DFT (r2SCAN) run on Ag1 F1 S1 Sr1 in P4/nmm finished: theoretical lowest direct bandgap = 1.691 eV
revPBE run on PdSn4 in Ccce, (110) surface, 8.6 Å film finished: work function = 3.94 eV